Simulation summary

At the LDA level, a (001)-oriented film of trititanium pentaoxide (about 10 Å thick) shows a density of states N(E) averaged over approximately E_F ± 0.2 eV of 0.480 states/eV per atom and a largest local magnetic moment (spin contribution) of 0.000 Bohr magnetons.

At the revPBE level, a HfIrSi2(100) slab (Pmn2_1) (6.1 Å film) shows a density of states N(E) averaged over approximately E_F ± 0.2 eV of 0.533 states/eV per atom.

At the LDA level, an AuCu3-type In3Sc(111) slab (7.7 Å film) (remark: doubtful) shows a density of states N(E) averaged over approximately E_F ± 0.2 eV of 0.684 states/eV per atom.

At the GGA-PBE level, the (11-20) surface of HfZrTi2N4 (R-3m) (6.3 Å film) shows a density of states N(E) averaged over approximately E_F ± 0.2 eV of 0.562 states/eV per atom.

According to revPBE, a (110)-oriented film of nickel monoaluminide (about 12 Å thick) has a density of states N(E) averaged over approximately E_F ± 0.2 eV of 0.477 states/eV per atom.

At the GGA-PBEsol level, α-tungsten diphosphide shows a density of states N(E) averaged over approximately E_F ± 0.2 eV of 0.268 states/eV per atom.

At the r²SCAN level, a barium monosilicide(100) slab (Cmcm) (12.3 Å film) shows a density of states N(E) averaged over approximately E_F ± 0.2 eV of 0.561 states/eV per atom.

According to GGA-PBE, Co2Rh (P-3m1) has a density of states N(E) averaged over approximately E_F ± 0.2 eV of 1.248 states/eV per atom, an average v_F of 3.158 10⁵ m/s, a near-E_F spin polarization of -46.22 %, an arithmetic mean of the Voigt and Reuss shear moduli of 109.2 GPa, a Young's modulus (Voigt–Reuss–Hill average) of 280.2 GPa and an elastic stiffness constant C11 of 396.9 GPa.

At the GGA-PBEsol level, a palladium(001) slab (9.7 Å film) shows a density of states N(E) averaged over approximately E_F ± 0.2 eV of 2.088 states/eV per atom.

At the GGA-PBE level, the (10-10) surface of PdTe2 (P-3m1) (14.2 Å film) shows a density of states N(E) averaged over approximately E_F ± 0.2 eV of 0.376 states/eV per atom.

According to GGA-PBEsol, CrMoSi2 (P2_1) (remark: doubtful) has a density of states N(E) averaged over approximately E_F ± 0.2 eV of 0.750 states/eV per atom.

According to GGA-PBEsol, a rhenium ditelluride(110) slab (Pa-3) (6.9 Å film) has a density of states N(E) averaged over approximately E_F ± 0.2 eV of 1.061 states/eV per atom.

According to r²SCAN, the (11-20) surface of CoAuTl2Al2 (R-3m) (4.2 Å film) (remark: doubtful) has a density of states N(E) averaged over approximately E_F ± 0.2 eV of 0.691 states/eV per atom.

According to GGA-PBE, the (10-10) surface of hcp Ru (P63/mmc) (7.1 Å film) has a density of states N(E) averaged over approximately E_F ± 0.2 eV of 1.462 states/eV per atom.

According to PBE+D3, a 4H-copper(0001) slab (P6_3/mmc) (14.7 Å film) has a density of states N(E) averaged over approximately E_F ± 0.2 eV of 0.342 states/eV per atom.

At the GGA-PBE level, a (111) film of CoSi2 (about 9 Å thick, with W for the outermost Si) shows a density of states N(E) averaged over approximately E_F ± 0.2 eV of 0.466 states/eV per atom, a near-E_F spin polarization of 50.98 % and a largest local magnetic moment (spin contribution) of 0.325 Bohr magnetons.

At the GGA-PBEsol level, TiTaRu2 (P4/mmm) shows a density of states N(E) averaged over approximately E_F ± 0.2 eV of 0.778 states/eV per atom and an average v_F of 3.470 10⁵ m/s.

At the GGA-PBE level, InLiO (P4/mmm) shows a density of states N(E) averaged over approximately E_F ± 0.2 eV of 0.139 states/eV per atom and an average v_F of 7.577 10⁵ m/s.

At the GGA-PBEsol level, a B2FeNi(010) slab (P2_1/m) (6.0 Å film) (remark: doubtful) shows a density of states N(E) averaged over approximately E_F ± 0.2 eV of 0.515 states/eV per atom.

At the GGA-PBEsol level, a C3TaZr2(10-10) slab (P-3m1) (8.4 Å film) shows a density of states N(E) averaged over approximately E_F ± 0.2 eV of 0.398 states/eV per atom.

According to r²SCAN, a N4Nb3Ta(100) slab (Imm2) (4.4 Å film) has a density of states N(E) averaged over approximately E_F ± 0.2 eV of 0.618 states/eV per atom.

According to GGA-PBE, a CoFe2Ni(110) slab (P4/mmm) (8.1 Å film) (remark: doubtful: the cells may differ in a second way, such as a distortion that only some of them made, so their differences needn't come from the stated change) has a density of states N(E) averaged over approximately E_F ± 0.2 eV of 0.780 states/eV per atom, a near-E_F spin polarization of -61.52 % and a largest local magnetic moment (spin contribution) of 2.898 Bohr magnetons.

At the GGA-PBE level, a rock-salt indium mononitride(001) slab (7.0 Å film) (remark: doubtful) shows a density of states N(E) averaged over approximately E_F ± 0.2 eV of 0.121 states/eV per atom.

According to LDA, a B20 nickel monosilicide(001) slab (P2_13) (8.9 Å film) has a density of states N(E) averaged over approximately E_F ± 0.2 eV of 0.320 states/eV per atom.

At the GGA-PBE level, a C54-titanium disilicide(001) slab (6.4 Å film) shows a density of states N(E) averaged over approximately E_F ± 0.2 eV of 0.882 states/eV per atom.

According to PW91, a 2D slab of orthorhombic tungsten(IV) telluride (1 layer) has a density of states N(E) averaged over approximately E_F ± 0.2 eV of 0.170 states/eV per atom.

At the WC level, a (0001)-oriented film of Fe3Sn (about 8 Å thick, with Re for the outermost Sn) (remark: doubtful) shows a density of states N(E) averaged over approximately E_F ± 0.2 eV of 1.095 states/eV per atom, a near-E_F spin polarization of -49.94 % and a largest local magnetic moment (spin contribution) of 2.291 Bohr magnetons.

According to GGA-PBEsol, the (110) surface of RuNiAl2 (P4/mmm) (10.5 Å film) has a density of states N(E) averaged over approximately E_F ± 0.2 eV of 0.538 states/eV per atom.

According to LDA, the (100) surface of KNi2Se2 (I4/mmm) (3.9 Å film) has a density of states N(E) averaged over approximately E_F ± 0.2 eV of 0.832 states/eV per atom.

At the GGA-PBE level, a Cu3Au-type Cu3Pt(111) slab (4.3 Å film) (remark: doubtful) shows a density of states N(E) averaged over approximately E_F ± 0.2 eV of 0.467 states/eV per atom.

According to GGA-PBEsol, a MoW4(0001) slab (R-3m) (4.5 Å film) has a density of states N(E) averaged over approximately E_F ± 0.2 eV of 0.704 states/eV per atom.

At the PBE+D3(BJ) level, a sheet of Ca2FeO3Cl (P4/nmm) (2 layers) shows a density of states N(E) averaged over approximately E_F ± 0.2 eV of 0.363 states/eV per atom, a near-E_F spin polarization of -71.30 % and a largest local magnetic moment (spin contribution) of 3.434 Bohr magnetons.